Calculated properties

Task: estimate the r²SCAN+D4 result for BiZnO2F (P4mm).
Answer: shear modulus μ 32 GPa and Young's modulus E 84 GPa

Q: What does r²SCAN give for ScNaSi2O6 pyroxene?
A: The shear modulus μ is 64 GPa and the Young's modulus E is 162 GPa.

Task: estimate the r²SCAN result for Ti2CrN3 (C2/m, monoclinic).
Answer: shear modulus μ 185 GPa and Young's modulus E 455 GPa

Q: What does r²SCAN give for KCo2S2 (I4/mmm)?
A: The shear modulus μ is 30 GPa and the Young's modulus E is 77 GPa.

Task: estimate the r²SCAN result for IrAl2O6 (P42/mnm, tetragonal).
Answer: shear modulus μ 129 GPa and Young's modulus E 329 GPa

Task: estimate the r²SCAN result for W4HgS8 (Amm2, orthorhombic).
Answer: shear modulus μ 18 GPa and Young's modulus E 44 GPa

Task: estimate the r²SCAN result for Co4Ca7Na5N12 (Pm, monoclinic).
Answer: shear modulus μ 30 GPa and Young's modulus E 77 GPa

Q: What does r²SCAN give for Ac3O4 (P-31m)?
A: The shear modulus μ is 31 GPa and the Young's modulus E is 84 GPa.